Relaxed structures from a DFT study of interstitial N in a stack of amorphous Al2O3 between Mo(110) electrodes with 6.2 more O per nm²

They can include metastable forms and reference structures, such as a clean host or a free molecule. Learned potentials proposed many of the starting structures, and made any amorphous part.

A periodic cell (Al66Mo80NO113, net moment 1 μB), relaxed in r2SCAN:
260
Lattice="10.3305 0 0 -0.961 10.8722 0 -0.2995 -0.2662 28.168" pbc="T T T"
Mo 1.625 2.438 0.025
Mo 9.388 2.963 0.034
Mo 6.51 3.802 -0.002
Mo 0.99 7.79 0.013
Mo 6.913 1.105 0.123
Mo 4.27 1.658 0.111
Mo 1.067 5.251 0.117
Mo 8.812 5.806 0.052
Mo 3.446 9.918 0.062
Mo 0.843 10.596 0.104
Mo 3.599 7.235 0.181
Mo -0.434 9.563 2.141
Mo 7.287 10.167 2.144
Mo 2.962 0.708 2.226
Mo 7.961 2.016 2.228
Mo 2.699 3.43 2.183
Mo 7.709 4.787 2.203
Mo 5.086 5.433 2.242
Mo 2.449 6.134 2.228
Mo -0.203 6.878 2.242
Mo 7.47 7.516 2.183
Mo 4.855 8.162 2.204
Mo 0.311 1.394 2.262
Mo 5.338 2.721 2.257
Mo 0.019 4.078 2.271
Mo 2.173 8.871 2.285
Mo 4.641 10.818 2.261
Mo 9.423 0.376 4.43
Mo 6.307 6.489 4.423
Mo 1.016 7.862 4.432
Mo 8.693 8.554 4.448
Mo 6.824 1.048 4.478
Mo 4.165 1.72 4.473
Mo 1.512 2.414 4.462
Mo 9.187 3.119 4.471
Mo 6.558 3.745 4.473
Mo 3.912 4.446 4.452
Mo 1.252 5.161 4.473
Mo 8.934 5.818 4.483
Mo 3.662 7.172 4.465
Mo 6.069 9.212 4.47
Mo 3.445 9.88 4.476
Mo 0.775 10.563 4.465
Mo 5.082 5.427 6.649
Mo 7.502 7.56 6.63
Mo -0.437 9.579 6.637
Mo 2.98 0.689 6.727
Mo 0.311 1.421 6.672
Mo 8.003 2.043 6.735
Mo 5.392 2.695 6.699
Mo 2.708 3.417 6.666
Mo 0.045 4.119 6.726
Mo 7.722 4.811 6.697
Mo 2.449 6.127 6.678
Mo -0.218 6.867 6.734
Mo 4.872 8.129 6.717
Mo 2.225 8.841 6.727
Mo 7.259 10.244 6.748
Mo 5.636 -0.055 6.792
Mo 8.809 6.019 8.799
Mo 6.171 6.235 8.822
Mo 0.988 7.998 8.813
Mo 9.706 0.547 8.872
Mo 4.24 1.647 8.884
Mo 1.608 2.403 8.917
Mo 9.231 3.346 8.914
Mo 3.95 4.303 8.886
Mo 1.348 5.144 8.89
Mo 6.066 8.799 8.936
Mo 0.911 10.569 8.885
Mo 6.635 3.619 8.95
Mo 8.737 8.782 8.953
Mo 3.566 9.738 8.971
Mo 3.588 7.121 9.084
Mo 6.879 1.155 9.204
O 7.488 7.421 9.946
O 7.181 10.344 10.021
O 2.663 1.133 10.2
O -0.324 5.053 10.153
O 1.713 6.696 10.241
O 5.035 0.367 10.276
O -0.017 2.213 10.275
O 2.343 3.87 10.285
O 4.618 5.75 10.286
O 4.534 8.503 10.438
O 6.517 4.228 10.959
O 7.373 1.465 11.374
Al 0.204 6.573 11.438
Al 3.717 0.35 11.664
Al 7.314 10.754 11.806
Al 2.78 3.275 11.873
Al 5.334 5.249 11.886
Al 7.316 3.078 12.037
Al -0.062 2.22 12.066
O 0.467 8.228 12.095
O 8.234 9.045 12.055
O 4.032 2.059 12.181
O 9.898 0.535 12.267
O 8.917 6.287 12.252
O 5.929 6.904 12.401
O 1.239 10.511 12.358
O 8.998 3.395 12.512
Al 4.592 8.254 12.534
Al -0.453 9.816 12.517
O 3.588 9.808 12.499
Al 7.666 7.457 12.634
O 3.709 4.628 12.654
O 0.894 5.493 12.697
O 3.092 7.296 12.754
Al 2.014 8.856 12.784
O 1.425 2.771 12.896
O 6.096 3.81 13.301
O 6.532 10.389 13.329
Al 9.564 4.91 13.377
Al 2.485 5.783 13.416
Al 4.726 2.641 13.699
O 4.97 8.637 14.322
O 5.662 1.381 14.404
O 8.124 5.336 14.411
O -0.818 9.747 14.351
O 7.588 7.923 14.515
O 1.727 8.668 14.502
Al 5.146 10.524 14.548
Al 7.718 9.755 14.587
O 3.364 2.483 14.846
Al 1.708 3.209 14.777
O 0.038 4.063 14.803
Al 6.759 4.318 14.928
O 2.223 5.072 15.037
O -0.189 6.941 15.388
Al 0.177 8.716 15.427
O 7.942 3.031 15.45
Al 8.382 6.648 15.506
O 5.893 5.888 15.647
Al 5.457 7.648 15.743
O 3.655 10.54 15.684
Al 2.821 9.046 15.834
N 6.637 10.582 15.861
Al 4.571 1.533 15.991
O 5.515 3.443 16.049
Al 0.767 5.567 16.121
O 0.922 2.297 16.223
Al 9.566 3.149 16.254
O 3.762 7.651 16.372
O 1.327 9.272 16.769
Al 7.042 2.641 16.946
O 6.29 8.682 17.008
O 9.157 9.052 17.006
O -0.45 4.682 17.165
Al 5.525 4.94 17.227
O 8.098 6.594 17.238
O 5.918 1.28 17.32
O 3.393 1.426 17.439
O 1.647 6.381 17.471
O 8.717 2.147 17.593
Al 5.846 10.519 17.594
Al 1.678 1.687 17.695
O 7.067 4.231 17.811
Al 3.485 6.628 17.782
Al 7.796 8.227 17.756
O 3.783 4.759 17.87
Al 0.17 9.573 17.982
O 5.34 6.54 18.159
O 4.356 9.891 18.435
Al 8.667 5.224 18.48
O 1.079 0.301 18.628
Al 4.393 0.555 18.626
O 1.628 2.974 18.938
Al 1.113 6.836 19.103
O 7.584 0.26 19.192
Al 2.929 4.134 19.248
Al 8.457 1.864 19.298
O 2.946 7.569 19.266
O -0.566 6.455 19.461
O 7.543 8.153 19.524
O 0.348 8.644 19.483
Al 6.225 6.806 19.645
O 2.29 10.362 19.644
O 9.256 3.835 19.72
O 7.439 5.621 19.902
Al 3.513 9.143 19.894
O 5.127 1.304 19.984
O 2.032 5.477 20.05
Al 0.398 3.026 20.188
O 9.904 1.437 20.331
O 7.184 2.678 20.296
Al 9.155 7.923 20.431
Al 0.681 10.491 20.389
O 3.799 3.476 20.637
Al 6.505 0.333 20.712
O 4.896 6.607 20.785
Al 7.755 4.257 20.921
Al 5.46 2.74 21.025
Al 3.123 6.561 21.006
O 4.767 9.576 21.082
O -0.869 9.747 21.284
O 2.51 8.053 21.71
Al 9.507 0.436 21.803
O 2.076 0.572 21.78
O 1.101 3.456 21.8
O 6.109 4.334 21.854
O 6.92 10.513 21.89
O 6.029 1.458 22.202
Al 2.891 3.75 22.182
O 9.072 7.494 22.215
O 8.869 4.662 22.305
O 3.426 5.438 22.435
Al 5.306 5.854 22.422
Al 5.851 9.149 22.419
O 8.912 2.052 22.496
O 6.26 7.445 22.687
Al -0.367 3.404 22.83
Al -0.988 9.123 23.139
Al 3.014 0.811 23.19
Al 7.351 1.892 23.221
O 3.642 2.534 23.221
Al 8.92 6.096 23.299
Al 2.193 8.508 23.352
O -0.122 0.093 23.468
O 2.858 10.125 23.696
O 0.502 8.552 23.916
O 5.368 9.198 24.156
O 7.058 3.271 24.305
O 0.026 5.762 24.318
O 5.143 5.825 24.319
O 0.153 2.993 24.424
O 7.94 8.963 24.35
O 7.606 6.113 24.459
Al 6.618 7.68 24.542
O 7.364 0.815 24.623
O 2.503 7.269 24.625
Al 0.481 1.221 24.727
O 2.209 1.254 24.745
O 2.564 4.287 24.909
Al 4.157 10.248 24.944
Al 3.49 5.828 25.022
Al 6.458 4.778 25.065
Al 3.521 2.619 25.159
Al 0.687 7.248 25.223
Al 7.531 10.483 25.238
O 4.839 1.117 25.307
Al 0.819 4.429 25.36
Al 6.299 2.118 25.498
O 5.126 3.543 25.816
O 9.904 0.414 25.997
O 1.181 5.965 26.493
O 6.588 7.732 26.457
O -0.373 8.074 26.488
O 4.157 9.445 26.51
O 7.039 4.985 26.823
O 4.059 5.887 26.753
O 7.317 2.297 26.947
O 0.336 3.476 26.868
O 6.772 10.4 26.918
O 2.955 2.607 26.963
Mo 8.381 7.932 27.9
Mo 5.882 6.366 27.969
Mo 5.685 8.928 27.981
Mo 9.379 0.262 28.075
Mo 3.821 4.237 28.122

A periodic cell (Al66Mo80O113), relaxed in r2SCAN:
259
Lattice="10.3305 0 0 -0.961 10.8722 0 -0.2995 -0.2662 28.168" pbc="T T T"
Mo 1.609 2.445 0.015
Mo 9.371 2.971 0.024
Mo 8.798 5.813 0.042
Mo 0.972 7.797 0
Mo 6.89 1.108 0.114
Mo 4.253 1.666 0.103
Mo 1.049 5.26 0.107
Mo 3.42 9.931 0.057
Mo 0.823 10.606 0.087
Mo 3.579 7.239 0.172
Mo -0.453 9.571 2.126
Mo 7.267 10.175 2.132
Mo 2.94 0.72 2.215
Mo 0.289 1.402 2.249
Mo 7.941 2.023 2.216
Mo 5.318 2.729 2.249
Mo 2.678 3.439 2.175
Mo 7.69 4.793 2.191
Mo 5.067 5.443 2.237
Mo 2.427 6.143 2.216
Mo -0.224 6.886 2.227
Mo 7.45 7.524 2.172
Mo 4.834 8.17 2.192
Mo -0.001 4.085 2.258
Mo 2.152 8.881 2.266
Mo 4.621 10.828 2.25
Mo 9.401 0.385 4.415
Mo 1.488 2.425 4.446
Mo 3.891 4.453 4.439
Mo 6.29 6.494 4.41
Mo 3.639 7.182 4.443
Mo 0.992 7.872 4.414
Mo 8.672 8.56 4.431
Mo 0.752 10.575 4.444
Mo 6.802 1.059 4.463
Mo 4.145 1.73 4.457
Mo 9.165 3.125 4.458
Mo 6.539 3.749 4.458
Mo 1.228 5.168 4.457
Mo 8.915 5.823 4.468
Mo 6.05 9.22 4.453
Mo 3.42 9.891 4.454
Mo 2.685 3.425 6.648
Mo 5.062 5.436 6.618
Mo 7.488 7.56 6.618
Mo -0.466 9.588 6.614
Mo 2.947 0.705 6.699
Mo 0.285 1.43 6.656
Mo 7.981 2.051 6.729
Mo 5.372 2.706 6.688
Mo 0.026 4.122 6.71
Mo 7.709 4.807 6.688
Mo 2.428 6.137 6.652
Mo -0.236 6.869 6.716
Mo 4.85 8.139 6.684
Mo 2.197 8.855 6.694
Mo 7.236 10.248 6.724
Mo 5.612 -0.037 6.765
Mo 8.811 5.99 8.766
Mo 6.16 6.244 8.774
Mo 0.97 8.007 8.781
Mo 9.685 0.562 8.86
Mo 4.211 1.661 8.86
Mo 1.573 2.408 8.917
Mo 9.217 3.337 8.925
Mo 3.926 4.33 8.859
Mo 1.336 5.126 8.864
Mo 6.06 8.834 8.876
Mo 8.725 8.81 8.933
Mo 3.535 9.777 8.902
Mo 0.879 10.578 8.854
Mo 6.614 3.629 8.964
Mo 3.568 7.135 9.016
Mo 6.85 1.192 9.219
O 7.497 7.38 10.017
O 7.17 10.371 9.968
O -0.306 5.037 10.133
O 5.013 0.392 10.224
O 2.633 1.127 10.174
O 4.61 5.791 10.219
O 1.712 6.697 10.192
O -0.042 2.179 10.308
O 2.34 3.868 10.273
O 4.51 8.545 10.257
O 6.485 4.27 10.976
O 7.368 1.5 11.369
Al 0.235 6.519 11.407
Al 3.604 0.349 11.636
Al 5.278 5.334 11.848
Al 7.2 10.68 11.796
Al 2.773 3.29 11.877
Al 7.646 7.399 11.859
O 8.238 9.047 11.947
Al 7.314 3.114 12.049
O 0.439 8.183 12.042
Al -0.109 2.174 12.118
O 4.003 2.04 12.163
O 8.919 6.245 12.164
O 5.957 6.959 12.314
O 3.423 9.779 12.324
O 1.112 10.507 12.333
O 9.743 0.516 12.394
O 9.002 3.418 12.54
O 3.717 4.648 12.597
O 3.215 7.298 12.626
Al 4.719 8.479 12.568
Al 2.005 8.783 12.635
Al -0.538 9.791 12.554
O 0.925 5.518 12.712
O 5.885 9.95 12.682
O 1.422 2.758 12.901
O 6.117 3.774 13.34
Al 9.574 4.941 13.398
Al 2.553 5.845 13.379
Al 4.796 2.537 13.664
O 5.806 1.32 14.334
O 1.903 8.533 14.383
O 4.817 8.638 14.443
O -0.781 9.552 14.37
Al 5.37 10.474 14.408
O 8.163 5.381 14.451
Al 1.804 3.228 14.745
O 3.463 2.454 14.846
O 0.108 4.112 14.83
Al 6.8 4.315 14.941
O 2.305 5.085 14.997
O 7.395 7.983 15.173
Al 0.395 8.589 15.239
Al 7.927 9.729 15.252
O -0.158 6.916 15.428
O 8.034 3.059 15.465
Al 8.402 6.629 15.63
O 5.927 5.824 15.706
Al 3.052 8.993 15.665
O 3.786 10.549 15.702
Al 5.624 7.679 15.767
Al 4.745 1.48 16.021
O 5.602 3.354 16.131
Al 0.831 5.531 16.103
O 1.014 2.33 16.193
Al 9.645 3.164 16.265
O 3.89 7.654 16.453
O 1.339 9.237 16.623
Al 7.165 2.623 16.948
O 8.929 9.361 16.987
O 6.199 1.154 17.196
O -0.4 4.684 17.203
O 6.26 8.997 17.181
Al 5.596 4.912 17.265
O 8.213 6.673 17.395
O 3.513 1.417 17.506
O 1.717 6.333 17.459
Al 1.778 1.72 17.637
O 8.821 2.108 17.617
O 7.167 4.223 17.834
Al 3.552 6.643 17.821
Al 7.747 8.313 17.821
Al 0.149 9.586 17.829
O 3.871 4.764 17.923
Al 5.676 10.483 17.941
O 5.438 6.562 18.175
O 1.171 0.316 18.525
Al 8.711 5.218 18.533
O 4.179 9.912 18.662
Al 4.141 0.479 18.871
O 1.691 2.945 18.946
Al 1.102 6.804 19.055
O 0.213 8.517 19.221
O 7.577 0.285 19.34
Al 8.496 1.899 19.338
Al 2.978 4.127 19.259
O 2.929 7.554 19.309
O -0.497 6.307 19.624
O 7.555 8.149 19.596
Al 6.265 6.799 19.689
O 9.268 3.722 19.76
O 7.467 5.6 19.944
O 2.12 10.323 19.9
O 5.086 1.312 20.031
O 2.057 5.438 20.044
Al 0.466 3.014 20.206
Al 3.354 9.09 20.165
O -0.291 1.348 20.332
O 7.162 2.686 20.31
Al 1.44 -0.085 20.391
Al 9.199 7.87 20.403
O 3.809 3.485 20.676
Al 6.467 0.353 20.811
O 4.907 6.598 20.797
Al 7.748 4.244 20.963
Al 3.13 6.522 20.987
Al 5.455 2.762 21.061
O 4.726 9.614 21.201
O -0.817 9.749 21.262
O 2.57 8.067 21.699
Al 9.502 0.423 21.838
O 1.97 0.805 21.806
O 1.108 3.508 21.813
O 6.107 4.341 21.893
O 6.928 10.511 21.949
O 6.039 1.488 22.242
Al 2.891 3.765 22.212
O 9.071 7.502 22.215
O 8.862 4.66 22.325
O 8.926 2.062 22.443
Al 5.302 5.867 22.444
O 3.423 5.456 22.453
Al 5.862 9.154 22.471
O 6.253 7.45 22.711
Al -0.356 3.415 22.828
Al -0.99 9.107 23.137
Al 2.981 0.857 23.191
Al 7.387 1.911 23.232
O 3.66 2.552 23.243
Al 8.918 6.103 23.3
Al 2.198 8.516 23.35
O -0.123 0.076 23.481
O 2.83 10.152 23.667
O 0.508 8.549 23.901
O 5.361 9.212 24.193
O 7.095 3.281 24.313
O 0.029 5.763 24.309
O 5.145 5.84 24.335
O 0.141 2.983 24.421
O 7.934 8.952 24.351
O 7.609 6.112 24.466
O 7.402 0.835 24.623
O 2.508 7.279 24.614
Al 6.613 7.668 24.563
Al 0.478 1.215 24.739
O 2.206 1.267 24.762
O 2.556 4.293 24.896
Al 4.12 10.244 24.949
Al 3.485 5.832 25.024
Al 6.458 4.776 25.063
Al 3.53 2.633 25.166
Al 0.687 7.248 25.218
Al 7.524 10.471 25.242
O 4.848 1.109 25.315
Al 0.814 4.429 25.355
Al 6.306 2.117 25.486
O 5.129 3.539 25.776
O 9.907 0.391 26.002
O 1.183 5.97 26.481
O 6.577 7.733 26.462
O -0.384 8.074 26.47
O 4.114 9.423 26.504
O 7.02 4.988 26.821
O 4.047 5.883 26.753
O 7.3 2.303 26.947
O 0.322 3.483 26.857
O 6.748 10.404 26.911
O 2.95 2.626 26.959
Mo 8.365 7.934 27.889
Mo 5.865 6.365 27.968
Mo 5.663 8.931 27.978
Mo 9.356 0.269 28.073
Mo 3.791 4.246 28.142
Mo 6.19 3.541 28.163

A periodic cell (Al66Mo80NO113, net moment 1 μB), relaxed in HSE06:
260
Lattice="10.3305 0 0 -0.961 10.8722 0 -0.2995 -0.2662 28.168" pbc="T T T"
Mo 1.616 2.436 0.042
Mo 0.971 7.769 0.045
Mo 6.912 1.123 0.142
Mo 4.256 1.651 0.107
Mo 9.399 2.945 0.053
Mo 1.034 5.248 0.137
Mo 8.812 5.814 0.078
Mo 3.451 9.904 0.083
Mo 0.822 10.601 0.133
Mo 3.606 7.218 0.191
Mo -0.441 9.566 2.146
Mo 2.95 0.701 2.211
Mo 7.939 2.009 2.224
Mo 5.321 2.728 2.237
Mo 2.69 3.41 2.174
Mo 7.697 4.792 2.207
Mo 5.069 5.408 2.218
Mo 2.44 6.114 2.215
Mo 7.456 7.514 2.188
Mo 4.834 8.152 2.197
Mo 7.266 10.16 2.152
Mo 0.293 1.389 2.265
Mo -0.002 4.067 2.266
Mo -0.215 6.877 2.254
Mo 2.152 8.858 2.275
Mo 4.617 10.81 2.252
Mo 9.405 0.378 4.409
Mo 1.496 2.414 4.439
Mo 6.54 3.738 4.45
Mo 3.906 4.442 4.423
Mo 6.293 6.487 4.409
Mo 3.649 7.164 4.434
Mo 0.997 7.856 4.397
Mo 8.67 8.55 4.438
Mo 6.054 9.211 4.45
Mo 3.428 9.878 4.441
Mo 0.75 10.564 4.44
Mo 6.807 1.059 4.462
Mo 4.149 1.717 4.454
Mo 9.174 3.118 4.456
Mo 1.239 5.156 4.46
Mo 8.92 5.805 4.466
Mo 2.688 3.418 6.641
Mo 5.071 5.429 6.61
Mo 2.43 6.122 6.632
Mo 7.487 7.544 6.598
Mo -0.468 9.571 6.592
Mo 5.604 -0.046 6.739
Mo 2.95 0.7 6.675
Mo 0.279 1.422 6.651
Mo 7.976 2.033 6.706
Mo 5.371 2.704 6.683
Mo 0.026 4.105 6.699
Mo 7.714 4.803 6.671
Mo -0.242 6.862 6.708
Mo 4.854 8.133 6.663
Mo 2.193 8.847 6.674
Mo 7.231 10.234 6.706
Mo 8.807 5.962 8.732
Mo 0.976 8.001 8.735
Mo 9.679 0.531 8.835
Mo 4.197 1.655 8.834
Mo 3.896 4.343 8.842
Mo 1.331 5.119 8.841
Mo 6.158 6.257 8.758
Mo 6.071 8.835 8.835
Mo 3.528 9.788 8.843
Mo 0.865 10.588 8.812
Mo 1.579 2.404 8.893
Mo 9.212 3.332 8.893
Mo 6.611 3.622 8.919
Mo 8.717 8.81 8.899
Mo 3.568 7.147 8.966
Mo 6.828 1.194 9.187
O 7.49 7.408 9.984
O 7.155 10.364 9.965
O 2.63 1.108 10.129
O -0.308 5.011 10.085
O 4.487 8.56 10.15
O 4.997 0.381 10.183
O 2.324 3.868 10.241
O 4.603 5.813 10.177
O 1.706 6.707 10.153
O -0.056 2.158 10.264
O 6.451 4.291 10.927
O 7.344 1.503 11.345
Al 0.237 6.542 11.38
Al 3.618 0.345 11.602
Al 5.256 5.362 11.809
Al 7.649 7.414 11.827
Al 7.182 10.692 11.8
Al 2.734 3.296 11.851
Al 7.289 3.133 11.987
O 8.232 9.059 11.977
O 3.97 2.05 12.131
Al -0.139 2.179 12.073
O 8.918 6.252 12.117
O 0.444 8.182 12.091
O 5.949 6.996 12.296
O 3.463 9.784 12.33
O 1.135 10.495 12.322
O 9.731 0.524 12.412
O 8.974 3.426 12.495
O 3.699 4.649 12.58
Al 2.025 8.794 12.639
Al -0.532 9.8 12.557
O 0.917 5.523 12.681
O 3.237 7.305 12.66
Al 4.746 8.495 12.671
O 5.929 10.01 12.833
O 1.381 2.768 12.867
O 6.102 3.815 13.295
Al 9.56 4.941 13.359
Al 2.532 5.848 13.373
Al 4.744 2.621 13.619
O 5.716 1.401 14.342
O 8.153 5.386 14.411
O 1.93 8.548 14.39
O -0.745 9.607 14.428
O 4.803 8.678 14.516
Al 5.197 10.547 14.472
Al 1.736 3.245 14.735
O 3.407 2.526 14.799
O 0.064 4.104 14.802
Al 6.781 4.336 14.911
O 2.252 5.108 14.993
O 7.437 7.998 15.112
Al 0.433 8.566 15.238
O -0.176 6.921 15.427
Al 8.108 9.6 15.441
O 7.981 3.073 15.462
Al 8.372 6.605 15.623
O 5.987 5.882 15.728
Al 3.059 8.997 15.699
O 3.681 10.612 15.667
N 6.651 10.672 15.749
Al 5.648 7.702 15.816
Al 4.635 1.584 15.971
O 5.562 3.448 16.078
Al 0.815 5.553 16.127
O 0.964 2.343 16.205
Al 9.6 3.184 16.256
O 3.889 7.641 16.47
O 1.345 9.2 16.638
Al 7.088 2.674 16.953
O 8.972 9.278 17.068
O -0.417 4.698 17.187
O 6.29 8.825 17.196
O 5.971 1.313 17.313
Al 5.592 4.946 17.267
O 3.441 1.49 17.43
O 8.209 6.642 17.391
O 1.702 6.357 17.491
O 8.761 2.147 17.591
Al 5.845 10.572 17.608
Al 1.726 1.735 17.67
Al 3.552 6.626 17.835
O 7.131 4.238 17.854
O 3.853 4.769 17.92
Al 7.76 8.241 17.908
Al 0.204 9.597 17.864
O 5.426 6.536 18.231
O 4.348 9.959 18.445
O 1.132 0.318 18.551
Al 4.382 0.592 18.634
Al 8.721 5.225 18.55
O 1.667 2.982 18.955
Al 1.154 6.84 19.111
O 7.605 0.287 19.202
Al 8.486 1.886 19.307
Al 2.97 4.143 19.275
O 2.978 7.582 19.305
O 0.314 8.652 19.363
O -0.487 6.424 19.587
O 2.285 10.371 19.642
Al 6.265 6.767 19.738
O 7.563 8.126 19.658
O 9.288 3.794 19.751
Al 3.536 9.178 19.867
O 5.141 1.317 19.991
O 7.495 5.599 19.969
O 2.086 5.482 20.069
Al 0.44 2.994 20.208
O 9.939 1.405 20.345
O 7.207 2.668 20.325
Al 0.666 10.512 20.347
Al 9.206 7.915 20.482
Al 6.52 0.338 20.713
O 3.82 3.47 20.67
O 4.914 6.583 20.844
Al 5.48 2.736 21.041
Al 7.778 4.23 20.973
Al 3.139 6.567 21.049
O 4.769 9.577 21.087
O -0.828 9.714 21.286
Al 9.51 0.416 21.812
O 2.074 0.582 21.754
O 1.112 3.444 21.82
O 2.481 8.024 21.762
O 6.127 4.316 21.885
O 6.928 10.494 21.894
O 6.034 1.451 22.215
Al 2.901 3.743 22.198
O 9.077 7.492 22.274
O 8.882 4.649 22.359
Al 5.842 9.152 22.44
O 8.897 2.041 22.522
O 3.427 5.424 22.477
Al 5.306 5.824 22.475
Al -0.355 3.38 22.845
O 6.224 7.445 22.756
Al 2.979 0.801 23.186
Al -0.98 9.118 23.175
Al 7.328 1.907 23.257
O 3.615 2.523 23.257
Al 8.926 6.089 23.347
Al 2.182 8.5 23.392
O -0.102 0.085 23.458
O 2.844 10.129 23.716
O 0.499 8.554 23.974
O 5.377 9.242 24.183
O 0.149 2.987 24.445
O 6.975 3.272 24.352
O 0.017 5.762 24.383
O 5.13 5.754 24.351
O 7.939 8.98 24.379
O 7.597 6.116 24.494
Al 6.636 7.701 24.576
O 7.333 0.83 24.659
Al 0.452 1.206 24.742
O 2.497 7.26 24.66
O 2.179 1.23 24.752
O 2.558 4.272 24.959
Al 3.478 5.817 25.038
Al 4.145 10.278 24.959
Al 6.461 4.795 25.134
Al 3.464 2.579 25.183
O 4.805 1.152 25.328
Al 0.686 7.25 25.277
Al 7.476 10.477 25.276
Al 0.81 4.422 25.398
Al 6.278 2.119 25.56
O 9.865 0.405 25.999
O 5.132 3.557 26.016
O 1.189 5.97 26.547
O 6.586 7.742 26.485
O -0.388 8.067 26.537
O 4.158 9.505 26.535
O 4.068 5.907 26.763
O 0.319 3.47 26.897
O 7.066 4.996 26.874
O 7.346 2.297 26.97
O 2.923 2.591 26.982
O 6.76 10.405 26.964
Mo 8.384 7.921 27.933
Mo 5.882 6.387 27.99
Mo 5.67 8.927 28
Mo 9.37 0.282 28.079
Mo 3.86 4.241 28.052
Mo 6.208 3.509 28.165
